DFT results

When holes in Al2Te5 (I4/m) is calculated with HSE06+SOC, the max. power factor/τ (T = 300 K) is 36 ×10¹⁰ W/(m K² s), the max. power factor/τ (T = 600 K) is 63 ×10¹⁰ W/(m K² s) and the max. power factor/τ (T = 900 K) is 75 ×10¹⁰ W/(m K² s). When LaZrF7 (P2_1, No. 4) is calculated with DFT-r2SCAN, the highest linear electro-optical (Pockels) coefficient is 0.51 pm/V, the largest product of the cubed refractive index and the Pockels coefficient is 1.68 pm/V and the maximum n³r/ε with ε along the applied field is 0.20 pm/V.